Computed values

Formula; Symmetry; Case; expt.; Functional; Remark; net magnetic moment μ [μ_B/atom]
(001) Ga2V2Nb surface; C2/m; 9.7 Å thick; -; PBEsol; -; 0.2
Mn3Fe9Co2Ni; Cm; -; -; r²SCAN; -; 2.7
UNI; P4/nmm; sheet, 1 layer; -; LDA; -; 0.7
(101) Co2PrB2 surface; I4/mmm; 9.9 Å thick; -; PBEsol; doubtful: the run may have ended in a false, metastable or unconverged electronic or spin state; 0.4
CoFeTaTi; F-43m; -; -; vdW-DF2; -; 0.4
(110) CuPd2Fe surface; P4/mmm; 5.8 Å thick; -; optPBE-vdW; -; 0.9
Pd4Ni; I4/mmm; -; -; MS1; -; 0.5
(010) monoclinic EuI2 surface; -; 8.1 Å thick; -; HSE06; -; 2.3
(110) MnInScSe3 surface; Cmcm; 11.1 Å thick; -; HSE06; not the ground state; 0.8
(11-20) Ni2CoV3Si3 surface; P3m1; 3.7 Å thick; -; r2SCAN+rVV10; doubtful: the run may have ended in a false, metastable or unconverged electronic or spin state; 0.7
MnBa3N3; P63/m; -; -; BLYP; -; 0.1
Co8Au; I4/mmm; (001) surface, 3.5 Å film; -; r²SCAN; -; 1.7
(001) CrBr2 surface; P42/mnm; 7.5 Å thick; -; r²SCAN; -; 1.3
(100) CrBa2O3F surface; P4/nmm; 5.9 Å thick; -; PBEsol; -; 0.4
Bi2NiF8; C2/m; -; -; HISS; not the ground state; 0.2
FeMnB8; P2/m; -; -; r2SCAN+SOC; -; 0.1
(10-11) Co3Ge2 surface; R-3m; 8.3 Å thick; -; r²SCAN; -; 0.8
CrSeBr; P3m1; sheet, 1-layer; -; r2SCAN+rVV10; -; 1.0
CrSeI; P21/m; -; -; r²SCAN; -; 1.0
(100) InRh2Np2 surface; P4/mbm; 3.7 Å thick; -; HSE06; -; 1.7
PdCo3; I4/mmm; -; -; r²SCAN; -; 1.5
MoSrF6; Fm-3m; -; -; r²SCAN; -; 0.2
MnSnAgTe3; -; (001) film, roughly 9 angstroms thick, using the ordered phase's crystallographic axes, outermost tellurium atoms replaced by sulfur; -; r²SCAN; -; 0.7
Hf4V3Fe3W2; R-3m; -; -; PBEsol; -; 0.2
(001) NiCo5Mn6 surface; Immm; 18.0 Å thick; -; HISS; doubtful: the cells may be in different spin or electronic states, so their differences needn't come from the stated change; 2.7
MgSc3Fe2; P4/mmm; (110) surface, 8.8 Å film; -; r²SCAN; -; 0.5
NiAgCu2; R3m; -; -; LDA; doubtful; 0.0
D03 CoFe3; Fm-3m; -; CoFe3 (phase not stated): saturation moment per atom 2.5 μB (approximate peak value of Fe-Co alloys near this composition); r²SCAN; -; 2.4
CrNb2Ta2N5; I4mm; -; -; HSE06; not the ground state; 0.3
Al4RuCo7Ta4; P-43m; -; -; PBEsol; -; 0.4
(100) WMnGa2O8 surface; Cmmm; 9.5 Å thick; -; r²SCAN; -; 0.2
Zn4Eu2SiGe3; Amm2; -; -; HSE06; -; 1.4